With r²SCAN, we obtain for the (0 1 0) surface plane of strontium calcium indium germanide (SrCa2In2Ge) in Cmcm (thickness t = 17.5 Å) a surface formation energy of 0.45 J/m^2.
Calculations on a RbNa2SbO4(1 0 0) slab in I-42m (thickness t = 8.9 Å) with HSE yield a surface formation energy of 0.51 J/m^2.
Calculations on the (1 1 0) surface plane of strontium tin oxide (Sr2SnO4) in Cmce (thickness t = 13.0 Å) with MACE-MPA-0 (machine-learned potential) yield a surface formation energy of 1.08 J/m^2.
Calculations on the (1 1 0) surface plane of Co-Pt compound CoPt2 in I41/amd (thickness t = 4.0 Å) with GGA-PBEsol yield a surface formation energy of 2.43 J/m^2.
With DFT-LDA, we obtain for the (1 1 0) surface plane of titanium vanadium oxide (TiVO4) in I41md (thickness t = 11.4 Å) (remark: doubtful: it includes the strain energy of another functional's geometry) a surface formation energy of 1.06 J/m^2.
With GGA-PBEsol, we obtain for the (110) surface of MgLa3Al2 in P4/mmm (10.6 Å film) a surface formation energy of 0.92 J/m^2.
Calculations on the (10-10) surface plane of Mg-Rh-Ag compound Mg6RhAg2 in P-3m1 (thickness t = 8.0 Å) with PET-MAD-S 1.6 (machine-learned potential) yield a surface formation energy of 1.02 J/m^2.
Calculations on the (11-20) surface of HfTe in P-6m2 (11.1 Å film) with PET-OMat-S (machine-learned potential) yield a surface formation energy of 0.93 J/m^2.
Calculations on the (1 1 0) surface plane of La-Ni compound La2Ni3 in Cmce (thickness t = 8.8 Å) with GGA-PBEsol yield a surface formation energy of 1.27 J/m^2.
With PET-MAD-S 1.6 (machine-learned potential), we obtain for the (0 0 1) surface plane of Au-Cu-In compound AuCu3In in Imma (thickness t = 6.4 Å) a surface formation energy of 1.26 J/m^2.
Calculations on the (010) surface of La3Al2Sn2 in Immm (9.1 Å film) with r²SCAN yield a surface formation energy of 1.16 J/m^2.
With HSE, we obtain for the (1 0 0) surface plane of cadmium mercury zinc selenide (CdHg2Zn2Se5) in I-4m2 (thickness t = 6.3 Å) a surface formation energy of 0.29 J/m^2.
With PET-OMat-S+D3(BJ) (machine-learned potential), we obtain for the (0 1 0) surface plane of magnesium vanadium oxide (MgVO3) in Cmcm (thickness t = 15.2 Å) a surface formation energy of 0.99 J/m^2.
With r²SCAN, we obtain for the (1 0 0) surface plane of barium copper silicide (BaCuSi) in P4/nmm (thickness t = 10.4 Å) a surface formation energy of 0.73 J/m^2.
Calculations on the (1 0 0) surface plane of Mn-Fe-Al compound MnFeAl in P4/nmm (thickness t = 7.0 Å) with rev-vdW-DF2 (remark: doubtful: it includes the strain energy of another functional's geometry) yield a surface formation energy of 2.68 J/m^2.
Calculations on an Y6Bi3TeSe2(0 1 0) slab in C2/m (thickness t = 19.2 Å) with GGA-PBEsol yield a surface formation energy of 1.02 J/m^2.
With r²SCAN, we obtain for the (0 0 1) surface plane of Ni-Au compound NiAu2 in C2/m (thickness t = 6.7 Å) (remark: doubtful: it includes the strain energy of another functional's geometry) a surface formation energy of 1.02 J/m^2.
Calculations on the (010) surface of BaPt2AsSb in P21/m (9.3 Å film) with r²SCAN+rVV10 (remark: doubtful: it includes the strain energy of another functional's geometry) yield a surface formation energy of 0.89 J/m^2.
With r²SCAN, we obtain for the (10-10) surface plane of Ca-Pt-Al compound CaPtAl in P-62m (thickness t = 5.9 Å) a surface formation energy of 1.04 J/m^2.
With BEEF-vdW, we obtain for the (1 0 0) surface plane of silver copper tin selenide (Ag2CuSnSe4) in I-42m (thickness t = 8.5 Å) (remark: doubtful: it includes the strain energy of another functional's geometry) a surface formation energy of 0.45 J/m^2.
Calculations on the (1 1 0) surface plane of Ta-W-Mo compound TaW2Mo in Fm-3m (thickness t = 4.5 Å) with SOGGA (remark: doubtful: it includes the strain energy of another functional's geometry) yield a surface formation energy of 3.38 J/m^2.
Calculations on a B1 SrS(1 1 0) slab (thickness t = 8.4 Å) with vdW-DF yield a surface formation energy of 0.97 J/m^2.
Calculations on the (1 1 0) surface plane of Co-Zn compound Co4Zn in I4/m (thickness t = 3.9 Å) with r²SCAN yield a surface formation energy of 2.63 J/m^2.
With WC, we obtain for the (110) surface of La2ScAg in P4mm (10.0 Å film) (remark: doubtful: it includes the strain energy of another functional's geometry) a surface formation energy of 1.01 J/m^2.
With PET-MAD-S 1.6 (machine-learned potential), we obtain for the (1 1 0) surface plane of Ca-La-Zn compound CaLa2Zn in P4mm (thickness t = 7.7 Å) a surface formation energy of 0.71 J/m^2.
Calculations on the (100) surface of Rb2PdSSe in Cmc21 (7.4 Å film) with r²SCAN+D3(BJ)-ATM yield a surface formation energy of 0.74 J/m^2.
With HSE03, we obtain for an In2GaP2As(0 1 0) slab in Cm (thickness t = 10.2 Å) (remark: doubtful: it includes the strain energy of another functional's geometry) a surface formation energy of 0.62 J/m^2.
Calculations on a GeSiC(0 1 0) slab in Cm (thickness t = 9.9 Å) with BEEF-vdW (remark: doubtful: it includes the strain energy of another functional's geometry) yield a surface formation energy of 1.05 J/m^2.
With r²SCAN+SOC, we obtain for the (1 1 0) surface plane of V-Ru-Rh-Zn compound VRuRhZn in F-43m (thickness t = 4.2 Å) a surface formation energy of 2.28 J/m^2.
Calculations on a CdGePAs(0 1 0) slab in Cc (thickness t = 16.5 Å) with PBEsol+D3(BJ) (remark: doubtful: it includes the strain energy of another functional's geometry) yield a surface formation energy of 0.94 J/m^2.
With DFT-LDA, we obtain for the (10-10) surface plane of Sr-Mg-Ag-Sn compound SrMg2Ag2Sn2 in R-3m (thickness t = 4.1 Å) (remark: doubtful: it includes the strain energy of another functional's geometry) a surface formation energy of 1.04 J/m^2.
With GGA-PBEsol, we obtain for a PtSbSe(0 1 0) slab in Pmn21 (thickness t = 5.2 Å) a surface formation energy of 1.36 J/m^2.